CuO2Pd [R-3m, No. 166] / DFT-LDA / Debye temperature from elastic constants: 399.2 K
CuGa2LiSe4 [I-4, No. 82] / GGA-PBEsol / Debye temperature from elastic constants: 257.3 K